Relaxed structures from a DFT study of Ga on Si's site next to interstitial Cu in SiO2 (P3221)

They can include metastable forms, forms that only their symmetry keeps from distorting, and reference structures, such as a clean host or a free molecule. Many lattices were held, and may come from another functional. Learned potentials proposed many of the starting structures, and made any amorphous part.

A supercell with the defect (1 Cu, 1 Ga, 96 O and 47 Si atoms, charge -1, net moment 1 μB), relaxed in HSE06:
145
Lattice="-12.2981 4.2602 0 -2.4596 -12.7805 0 7.3788 4.2602 10.8321" pbc="T T T"
Si -6.07 -10.524 0.01
Si -8.498 -6.288 0.041
Si -11.028 -2.029 0.005
O -12.019 2.057 0.415
O -7.019 -6.024 0.627
O -2.18 -6.005 0.618
O -7.065 2.491 0.604
O -4.642 -10.215 0.671
O -11.706 -5.886 0.656
O -9.583 -1.757 0.662
O -4.659 -1.775 0.657
Cu -11.576 4.226 0.989
O -2.225 -2.597 1.118
O -4.595 -6.766 1.165
O -12.028 -2.533 1.16
O -7.12 -2.475 1.153
O -9.508 1.734 1.15
O -4.623 1.764 1.163
O -2.18 -10.92 1.262
O -9.391 -6.817 1.275
Si -3.651 -10.7 1.844
Si -10.886 -6.528 1.848
Si -6.049 -6.529 1.813
Si -1.184 -6.508 1.787
Si -3.646 -2.293 1.8
Si -8.567 -2.234 1.816
Si -6.086 2.013 1.787
Si -10.98 2.107 1.779
O -11.498 -7.906 2.445
O -6.6 0.637 2.444
O -11.507 0.681 2.434
O -1.71 0.668 2.44
O -6.567 -7.907 2.464
O -1.717 -7.874 2.456
O -9.05 -3.622 2.472
O -4.177 -3.64 2.495
O -1.073 -5.376 2.93
O -3.518 -1.159 2.936
O -6.012 3.141 2.939
O -3.641 -9.6 3.023
O -6.012 -5.415 2.982
O -8.484 -1.108 2.968
O -10.807 -5.484 3.09
O 1.59 -1.371 3.252
Si -7.524 -8.526 3.61
Si -2.633 -8.499 3.622
Si -0.115 -4.236 3.567
Si -7.541 0.032 3.607
Si -2.605 -0.011 3.591
Si -9.917 4.235 3.646
Si -9.928 -4.272 3.659
Si -5.109 -4.264 3.653
O -3.558 1.106 4.242
O 1.389 1.107 4.245
O -8.437 -7.377 4.266
O -3.542 -7.347 4.275
O -10.882 -3.148 4.303
O -6.05 -3.128 4.296
O -1.072 -3.14 4.269
O -8.445 1.187 4.261
O 0.804 -4.897 4.728
O -6.6 -0.613 4.748
O -1.655 -0.628 4.737
O -1.692 -9.164 4.751
O -4.192 -4.881 4.827
O -8.947 -4.844 4.807
O -4.153 3.596 4.771
O -8.916 3.773 4.835
Si -8.508 -6.263 5.429
Si 1.31 -6.252 5.421
Si -6.103 -1.98 5.435
Si -1.149 -2.005 5.406
Si -3.628 2.214 5.408
Si 1.291 2.233 5.392
Si -8.503 2.326 5.403
Si -3.639 -6.257 5.451
O -7.024 2.542 5.999
O -7.059 -6.064 6.089
O -2.186 -5.994 6.084
O -9.562 -1.734 6.121
O -4.64 -1.747 6.066
O 0.281 -1.743 6.091
O -2.185 2.454 6.078
O 2.731 2.494 6.062
O -2.178 -2.487 6.55
O -4.625 1.664 6.548
O 0.279 1.733 6.547
O -4.62 -6.833 6.594
O 0.279 -6.745 6.559
O -7.105 -2.439 6.607
O 2.77 -2.425 6.554
O -7.094 6.038 6.559
Si -1.164 -6.501 7.219
Si -3.627 -2.268 7.213
Si 1.319 -2.228 7.222
Si -6.09 1.93 7.152
Si -1.159 1.972 7.227
Si 3.751 2.008 7.21
Si -6.069 -6.577 7.253
Si -8.549 -2.226 7.282
O -6.758 0.578 7.689
O -4.134 -3.664 7.826
O -1.668 -7.886 7.864
O 3.262 -7.892 7.9
O 0.813 -3.615 7.87
O -1.654 0.599 7.906
O 3.243 0.641 7.89
O -4.175 4.831 7.877
O -5.967 -5.459 8.393
O -1.074 -5.376 8.366
O -3.532 -1.163 8.387
O 1.379 -1.117 8.391
O -5.989 2.975 8.364
O -1.066 3.114 8.363
O 3.817 3.147 8.351
O 3.786 -5.393 8.468
Si 2.331 -8.553 9.037
Si -5.073 -4.261 9.011
Si -0.13 -4.249 9.017
Si 2.293 0.032 9.043
Si -7.602 0.102 8.993
Si -5.129 4.169 8.999
Si -0.154 4.27 9.013
Si -2.595 -0.038 9.059
O 3.731 -2.973 9.547
O -6.219 5.229 9.544
O -6.051 -3.158 9.607
O -1.096 5.404 9.642
O 1.423 -7.424 9.732
O -1.063 -3.127 9.691
O -3.527 1.111 9.684
O 1.333 1.174 9.652
O -4.092 -4.876 10.146
O 0.794 -4.905 10.16
O -1.665 -0.659 10.222
O -6.607 -0.25 10.172
O 5.707 3.502 10.151
O -4.197 3.589 10.176
O 0.776 3.663 10.186
O 3.191 -0.547 10.254
Si 6.143 2.055 10.738
Si 3.738 -1.961 10.808
Ga -5.948 -1.775 10.78
Si 1.269 2.275 10.83
Si -1.163 6.519 10.817
